* bare Ru(0001), reaction CH3O3S* + H2 → MeSO3H + H* at a full inhibitor layer of methanesulfonic acid (bound by MeSO3H → CH3SO3* + ½ H2; 5.7 per nm²), 1.57 nm² cell, gas at 10 Pa: transition-state theory on rev-vdW-DF2//r2SCAN+rVV10 (remark: r2SCAN+rVV10 missed its lab check on layers' densities and losses; a higher saddle may lie on the way; the loss may only thin the layer; the reference surface relaxed to a lower form) log10 of the net turnover frequency in s⁻¹ at 150 °C, neglecting competing reactions -11.4, log10 of the net turnover frequency in s⁻¹ at 250 °C, neglecting competing reactions -7.5, log10 of the net turnover frequency in s⁻¹ at 350 °C, neglecting competing reactions -4.9, log10 of the net turnover frequency in s⁻¹ at 450 °C, neglecting competing reactions -3.2
* bare TiN(100) surface, reaction [C4H4N]* + MoO2Cl2 → Cl* + [C4H4N]MoO2Cl* at a full inhibitor layer of pyrrole (bound by pyrrole → C4H4N* + ½ H2; 3.9 per nm²), 1.78 nm² surface unit cell, gas-phase pressure of 10 Pa: transition-state theory on rev-vdW-DF2//r2SCAN+rVV10 (remark: not checked against measurements; its electronic state is in doubt; other bonds change too; the product can fall back, so it assumes a further step that takes 1 s; with estimated vibrations) log10 of the net turnover frequency in s⁻¹ at 250 °C, neglecting competing reactions -2.4, log10 of the net turnover frequency in s⁻¹ at 400 °C, neglecting competing reactions -5.0, log10 of the net turnover frequency in s⁻¹ at 550 °C, neglecting competing reactions -6.9
* model SiOCH: methylated a-SiO$_2$, 2.8 Si-CH$_3$ nm⁻², 1.4 OH nm⁻², reaction OH* + PhSH → SPh* + H2O (PhSH = benzenethiol), 1.45 nm² surface unit cell, gas-phase pressure of 10 Pa: transition-state theory on rev-vdW-DF2//r2SCAN+rVV10 (remark: this method missed its lab check on sticking probabilities; one patch of a glass that a learned potential made; the slab may have a lower form) log10 of the net turnover frequency in s⁻¹ at 150 °C, neglecting competing reactions -13.2, log10 of the net turnover frequency in s⁻¹ at 250 °C, neglecting competing reactions -10.9, log10 of the net turnover frequency in s⁻¹ at 350 °C, neglecting competing reactions -9.3, log10 of the net turnover frequency in s⁻¹ at 450 °C, neglecting competing reactions -8.1
* amorphous Al2O3 with 7.2 OH per nm², reaction BuNH2* → BuNH2 at a full inhibitor layer of butylamine (bound by BuNH2 + OH* → C4H10N* + H2O; 3.6 per nm²), 1.11 nm² cell: transition-state theory on optB88-vdW//r2SCAN+rVV10 (remark: r2SCAN+rVV10 missed its lab check on layers' densities and losses; no saddle was found; one patch of a glass that a learned potential made; other bonds change too; the loss may only thin the layer; the slab has a lower form) log10 of the net turnover frequency in s⁻¹ at 150 °C, neglecting competing reactions 3.4, log10 of the net turnover frequency in s⁻¹ at 250 °C, neglecting competing reactions 5.8, log10 of the net turnover frequency in s⁻¹ at 350 °C, neglecting competing reactions 7.5, log10 of the net turnover frequency in s⁻¹ at 450 °C, neglecting competing reactions 8.7
* W(110) (clean surface), reaction HfCp(NMe2)3 → Hf(C5H5)(NMe2)2* + NMe2* (HfCp(NMe2)3 = (cyclopentadienyl)tris(dimethylamido)hafnium) at a full inhibitor layer of butylphosphonic acid (bound by BuPO3H2 → PC4H10O3* + ½ H2; 5.4 per nm²), 1.48 nm² surface unit cell, gas-phase pressure of 10 Pa: transition-state theory on optB88-vdW//r2SCAN+rVV10 (remark: not checked against measurements; a surface atom is drawn up, over an unknown barrier; from a constrained structure, not a true saddle; the final products' energy is unknown; with estimated vibrations) log10 of the net turnover frequency in s⁻¹ at 150 °C, neglecting competing reactions -111.8, log10 of the net turnover frequency in s⁻¹ at 250 °C, neglecting competing reactions -91.8, log10 of the net turnover frequency in s⁻¹ at 350 °C, neglecting competing reactions -78.2
* a-Si$_3$N$_4$ with an areal density of 4.3 per nm² for NH$_2$ and 4.3 per nm² for NH, reaction [C5H7O2]* + HfCpCl3 → Cl* + [C5H7O2]Hf(C5H5)Cl2 (HfCpCl3 = trichloro(cyclopentadienyl)hafnium) at a full inhibitor layer of acetylacetone (enol) (bound by Hacac + NH2* → C5H7O2* + NH3; 3.4 per nm²), less one molecule per cell,, 1.16 nm² surface unit cell, gas-phase pressure of 10 Pa: transition-state theory on ωB97M-V//r2SCAN+rVV10 (remark: not checked against measurements; its edge-sharing tetrahedra may be unusually reactive; one patch of a glass that a learned potential made; the slab has a lower form; with estimated vibrations) log10 of the net turnover frequency in s⁻¹ at 150 °C, neglecting competing reactions -18.0, log10 of the net turnover frequency in s⁻¹ at 250 °C, neglecting competing reactions -15.3, log10 of the net turnover frequency in s⁻¹ at 350 °C, neglecting competing reactions -13.4
* a-HfO$_2$ with an OH site density of 6.7 sites/nm², reaction O-H* + Hf(NMe2)4 → O-Hf(NMe2)3* + HNMe2 (Hf(NMe2)4 = tetrakis(dimethylamido)hafnium) at a full inhibitor layer of pyrrole (bound by pyrrole + OH* → C4H4N* + H2O; 3.3 per nm²), 1.19 nm² surface unit cell, gas-phase pressure of 10 Pa: transition-state theory on r2SCAN+rVV10 (remark: not checked against measurements; an unconfirmed saddle; one patch of a glass that a learned potential made; with estimated vibrations) log10 of the net turnover frequency in s⁻¹ at 150 °C, neglecting competing reactions -8.0, log10 of the net turnover frequency in s⁻¹ at 250 °C, neglecting competing reactions -7.9, log10 of the net turnover frequency in s⁻¹ at 350 °C, neglecting competing reactions -7.8